When HfTiCoRh (F-43m) is calculated with r²SCAN, the states at Fermi level with spin-orbit coupling is 0.65 per eV per atom and the cohesive energy with spin-orbit coupling is 5.72 eV/atom.

When MgZn2Ga5 (Immm) is calculated with r²SCAN, the unscreened plasma energy of free electrons is 6.66 eV, the least unscreened plasma energy over polarisations is 6.06 eV, the lowest plasmon is 13.32 eV, the plasmonic quality −ε1/ε2 at 633 nm is 1.1, the sunlight absorbed by an opaque piece is 18 % and the daylight through a 10 nm film is 10 %.